Computed values

Crystal; Symmetry; System; Theory; Remark; ¹⁷⁷Hf isotropic hyperfine parameter a_iso [MHz]; b(¹⁷⁷Hf) in A∥ = a + 2b [MHz]
monoclinic HfO2; -; V(Hf)–V(O), charge -1, spin 1/2, on the O site with 3 Hf at a mean 2.08 Å, about C1 symmetry, nucleus: Hf with 7 O at 2.04 to 2.26 Å, 4.6 Å from the atom with the most spin; DD-PBE0 on HSE06 geometries; "this charge is never the stable one; the isotropic part lacks core polarization"; 2.53; 0.74
HfSiO4; I41/amd, no. 141; B(Si) center, charge 0, spin 1/2, about Cs symmetry, nucleus: Hf with 8 O at 2.11 to 2.33 Å, 3.94 Å from the atom with the most spin; DD-PBE0 on HSE06 geometries; the isotropic part lacks core polarization; -2.72; 0.21
ZrHfO4; Pc, no. 7; C(O)–H(i), polar orthorhombic phase, Hf and Zr in alternate (001) planes, charge 0, spin 1/2, on the O site with 2 Hf and 1 Zr at a mean 2.11 Å, about C1 symmetry, nucleus: Hf with 6 O at 2.07 to 2.23 Å, 1 C at 2.15 Å and 1 H at 2.54 Å, 2.15 Å from the atom with the most spin; PBEsol on HSE06 geometries; "this charge is never the stable one; the isotropic part lacks core polarization"; -20.5; 1.31